compound, symmetry, functional, remark, r2SCAN adsorption energy of H relative to that of CO [eV]
Ti2GeSi3, #5, r2SCAN, +1.51 eV and +0.90 eV on other faces, 1.52